Calculated properties

step with initial state cyclo[CH(O)CHCHCHCHCH]* and final state CHCHCHCHCHCHO* on Rh (100)
functional: r2SCAN+rVV10//rev-vdW-DF2
remark: not checked against measurements
ΔE_rxn (species adsorbed separately): -0.35 eV

reaction Ru(chd)(CO)3* + O* → Ru(chd)(CO)2* + CO2* on Ru(10-15), chd: 1,3-cyclohexadiene
functional: r2SCAN+rVV10//rev-vdW-DF2
remark: this method puts whole depositions too far uphill
ΔE_rxn (species adsorbed separately): -0.51 eV

Al(N(CH3)2)2Cl* → Al(N(CH3)2)2* + Cl* on the Al-terminated Ni2Al3(10-11) surface
functional: optB88-vdW//rev-vdW-DF2
remark: this method puts whole depositions too far uphill
ΔE_rxn (species adsorbed separately): 0.43 eV

reaction SiH2F2* → SiH2F* + F* on Si-terminated ZrSi2(021) (axes c < a < b)
functional: r2SCAN+rVV10//rev-vdW-DF2
remark: not checked against measurements
ΔE_rxn (species adsorbed separately): -0.97 eV

reaction SiCH3* → CH3* + Si* on Mo/Si-terminated tetragonal MoSi2(110)
functional: optB88-vdW//rev-vdW-DF2
remark: not checked against measurements
ΔE_rxn (species adsorbed separately): 0.42 eV

SiH3CH3* → SiH2CH3* + H* reaction on tmm-precovered (2.1 tmm/nm²) RuSi(110) of CsCl type with Ru/Si termination, 0.97 nm² cell, tmm: trimethylenemethane
functional: optB88-vdW//rev-vdW-DF2
remark: not checked against measurements; it may split as it lands
ΔE_rxn (species adsorbed separately): -0.15 eV

reaction Pt(MeCp)(CH3)3* + O* → Pt(cyclo[C(CH2)CHCHCHCH])(CH3)3* + OH* on Pt(111)
functional: rev-vdW-DF2
remark: this method puts whole depositions too far uphill; an adsorbate's ring lies on the surface, and has nearly left its metal
ΔE_rxn (species adsorbed separately): -1.33 eV

surface reaction SiCH3* + H* → CH4* + Si* at the Si-terminated HfSi(210) facet (axis convention b < c < a)
functional: r2SCAN+rVV10//rev-vdW-DF2
remark: not checked against measurements
ΔE_rxn (species adsorbed separately): -0.40 eV

C2H5* dissociation to CH3CH* + H* on the RuAl(110) surface exposing both Al and Ru
functional: rev-vdW-DF2
remark: not checked against measurements
ΔE_rxn (species adsorbed separately): -0.31 eV

reaction CHC* → CH* + C* on Al/Cu-terminated θ-CuAl2(101)
functional: rev-vdW-DF2
remark: not checked against measurements; the surface itself rearranges
ΔE_rxn (species adsorbed separately): 0.40 eV

Ge(111), with one H on each top Ge atom, etch step (*Ge)GeF3 + H2O(g) → *GeH + GeF3(OH)(g) (H2O breaking the last Ge-Ge back bond; once the site has reacted with 2 HF), 1.25 nm² cell
functional: HSE06-D3(BJ)//r2SCAN+rVV10 with a ωB97M-V cluster correction
remark: not checked against measurements; may include the relief of strain in an etched pit
E_rxn (non-interacting products minus non-interacting reactants): 0.26 eV
energy change on forming the adsorbed products from the separated reactants: -0.14 eV
E_des of the gaseous product: 0.40 eV

surface reaction ZrI4* + AlH2* → AlH2I* + ZrI3* on an Al-terminated (110) slab of D0_23 ZrAl3
functional: RPBE//rev-vdW-DF2
remark: this method puts whole depositions too far uphill
ΔE_rxn (species adsorbed separately): -0.19 eV

elementary step AlI* → Al* + I* on the mixed Al/Ir-terminated IrAl(110) surface bearing 7.8 pre-adsorbed Cl per nm², 1.02 nm² cell
functional: RPBE//rev-vdW-DF2
remark: this method puts whole depositions too far uphill; the layer rearranges into a higher form than its reference, and a lower one may exist; the surface itself rearranges; an adsorbed state may be short-lived
ΔE_rxn (species adsorbed separately): 3.91 eV

non-crystalline As2Se3, reaction Se-Se + HCl → Se-Cl + H-Se of one molecule with one Se-Se bond, at one 2.36 Å bond picked for a low transition state, with the attacked Se bonded to 1 Se and 1 As, and the leaving Se to 1 Se and 1 As at an angle of 99° to the bond
functional: PBE0-D3(BJ) on r2SCAN+rVV10 geometries
remark: the same calculation in r2SCAN+rVV10 missed its lab check on reaction energies; a learned potential made the glass
net reaction energy E_rxn (reference: molecule in vacuum and empty glass matrix, negative values favorable): 0.38 eV

the reaction HI* → H* + I* on Co/Si-terminated CoSi(100) precovered with 6.0 I per nm², 1.17 nm² cell
functional: RPBE//rev-vdW-DF2
remark: not checked against measurements
ΔE_rxn (species adsorbed separately): 0.43 eV

conversion of adsorbed TiF4 and adsorbed SiCl3 into adsorbed TiF3 and adsorbed SiCl3F on Si/Ti-terminated Ti5Si3(0001)
functional: optB88-vdW//rev-vdW-DF2
remark: this method puts whole depositions too far uphill; the program warned about an electronic state
ΔE_rxn (species adsorbed separately): 0.52 eV

hydroxylated m-HfO2(-111) (2.3 terminal OH nm⁻², 2.3 bridging OH nm⁻²), reaction O-Hf(NMe2)3* + O3 → O-Hf(NMe2)2(NMeCH2-OOOH)* (oxidant's insertion; following O-H* + Hf(NMe2)4 → O-Hf(NMe2)3* + HNMe2; the grafted Hf is bonded to two O of the surface), 1.31 nm² cell
functional: rev-vdW-DF2//r2SCAN+rVV10
remark: not checked against measurements
reaction energy at the most stable site found, from separated reactants to product: -2.52 eV

the reaction AlH(CH3)2* + CuI* → AlH(CH3)2I* + Cu* on Al/Cu-terminated η2-CuAl(001) (axes b < c < a)
functional: rev-vdW-DF2
remark: this method puts whole depositions too far uphill
ΔE_rxn (species adsorbed separately): 0.53 eV

the reaction cyclo[CH(SiI2)CHCHCHCH]* → (Cp)* + SiI2* on Co/Si-terminated CoSi2(110)
functional: optB88-vdW//rev-vdW-DF2
remark: not checked against measurements; an adsorbate has partly split
ΔE_rxn (species adsorbed separately): 0.09 eV

reaction SiCl* → Cl* + Si* on Si-terminated tetragonal WSi2(112) precovered with 14.5 Si per nm², 1.24 nm² cell
functional: optB88-vdW//rev-vdW-DF2
remark: not checked against measurements; the surface itself rearranges; the layer rearranges into a lower form than its reference; the search may have missed a lower arrangement of the layer
ΔE_rxn (species adsorbed separately): -0.30 eV

the reaction SiBrN(CH3)2* → SiN(CH3)2* + Br* on Si-terminated C49-TiSi2(021) (axes a < c < b)
functional: r2SCAN+rVV10//rev-vdW-DF2
remark: not checked against measurements
ΔE_rxn (species adsorbed separately): -0.60 eV

clean AlN(10-10) surface, reaction Si2H6(g) → SiH3* + SiH3* (dissociative adsorption; SiH3 goes to the N atom and SiH3 to the Al atom) at two bonded surface atoms (bare Al and bare N), 1.23 nm² cell
functional: RPBE//r2SCAN+rVV10
remark: not checked against measurements; other bonds change too
ΔE_rxn (separated reactants → product): -1.69 eV

OH-covered SiO2 (101) surface (α-cristobalite model) with 4.9 (Si-O)3Si-OH groups per nm², etch step (*O)3Si(OH) + HF(g) + NH3(g) → (*O)3SiF + H2O(g) + NH3(g) (HF replacing OH, with NH3 as the proton's relay), 1.63 nm² cell
functional: r2SCAN+rVV10
remark: not checked against measurements
energy of the separated products relative to the separated reactants: -0.34 eV
energy of the adsorbed product state with respect to the separated reactants: -1.40 eV
desorption energy of the two gaseous products together: 1.06 eV

reaction Al(N(CH3)2)(EtCp)* → Al(N(CH3)2)* + (EtCp)* on Al-terminated NiAl(100)
functional: RPBE//rev-vdW-DF2
remark: this method puts whole depositions too far uphill; an adsorbate's ring lies on the surface, and has nearly left its metal
ΔE_rxn (species adsorbed separately): -0.75 eV

non-crystalline Nb2O5, reaction Nb-O + H2 → Nb-H + H-O of one molecule with one Nb-O bond, at one 1.86 Å bond picked as typical, with the attacked Nb bonded to 6 O, and the leaving O to 2 Nb at an angle of 145° to the bond
functional: PBE0-D3(BJ) on r2SCAN+rVV10 geometries
remark: the same calculation in r2SCAN+rVV10 missed its lab check on reaction energies; a learned potential made the glass; other bonds change too; the search is unsure in glasses with a metal; reducing the cations instead may be far more favourable; the attacked bond doesn't fully break
net reaction energy E_rxn (reference: molecule in vacuum and empty glass matrix, negative values favorable): 1.03 eV

amorphous Si4O5N2, reaction Si-O + HBr → Si-Br + H-O of one molecule with one Si-O bond, lowest found in a search over such bonds
functional: rev-vdW-DF2 on r2SCAN+rVV10 geometries
remark: the same calculation in r2SCAN+rVV10 missed its lab check on reaction energies; a learned potential made the glass
net reaction energy E_rxn (reference: molecule in vacuum and empty glass matrix, negative values favorable): -0.43 eV

organosilicate glass (SiCOH) with CH3/Si = 1 (Si22C22O33H66 model), reaction Si-CH3 + CH3OH → Si-OCH3 + CH4 of one molecule with one Si-CH3 bond, at one 1.86 Å bond picked as typical, with the attacked Si bonded to 2 O and 2 C, and the leaving C to 3 H and 1 Si at angles of 110°, 111° and 112° to the bond
functional: rev-vdW-DF2 on r2SCAN+rVV10 geometries
remark: the same calculation in r2SCAN+rVV10 missed its lab check on reaction energies; the glass is a bond-switching model
energy change on reaction (starting from the free gas and the empty glass, by-product lost to the gas phase, negative if energetically favoured): -1.23 eV

F-terminated Si0.5Ge0.5(100)-(2×1) surface with one F per dimer atom, etch step (*Si)SiF3 + F(g) → *Si• + SiF4(g) (F• breaking the last Si-Si back bond; once the site has reacted with 2 F2), at a site where one Si atom starts bonded to F at 1.56, F at 1.58, F at 1.59, Si at 2.34 Å, 1.22 nm² cell
functional: HSE06-D3(BJ)//r2SCAN+rVV10 with a CCSD(T) cluster correction
remark: not checked against measurements; its electronic state is in doubt; one random arrangement of the alloy
energy of the adsorbed product state with respect to the separated reactants: -4.78 eV

surface reaction CCHCHCHCO_ads → CCHCHCHC_ads + O_ads on single-crystal Ir(100)
functional: rev-vdW-DF2
remark: not checked against measurements
ΔE_rxn (species adsorbed separately): -0.07 eV

non-crystalline ZnSnO3, reaction Sn-O + H2 → Sn-H + H-O of one molecule with one Sn-O bond, lowest found in a search over such bonds
functional: r2SCAN+rVV10
remark: this method missed its lab check on reaction energies; a learned potential made the glass; the search is unsure in glasses with a metal; reducing the cations instead may be far more favourable; the attacked bond doesn't fully break
net reaction energy E_rxn (reference: molecule in vacuum and empty glass matrix, negative values favorable): 0.04 eV

hydrogenated amorphous silicon, with 10% H (modelled as H12Si108), reaction Si-H + HBr → Si-Br + H2 of one molecule with one Si-H bond, at one 1.5 Å bond picked for a low product, with the attacked Si bonded to 1 H and 3 Si, and the leaving H to 1 Si
functional: r2SCAN on r2SCAN+rVV10 geometries
remark: the same calculation in r2SCAN+rVV10 missed its lab check on reaction energies; a learned potential made the glass; some cells of the glass have a lower form
energy change on reaction (starting from the free gas and the empty glass, by-product lost to the gas phase, negative if energetically favoured): -0.75 eV

hydrogenated amorphous silicon carbide (SiC:H) with 42% H (modelled as Si40C44H60), reaction Si-CH3 + H2S → Si-SH + CH4 of one molecule with one Si-CH3 bond, lowest found in a search over such bonds
functional: r2SCAN+rVV10
remark: this method missed its lab check on reaction energies; the glass is a bond-switching model
energy change on reaction (starting from the free gas and the empty glass, by-product lost to the gas phase, negative if energetically favoured): -0.96 eV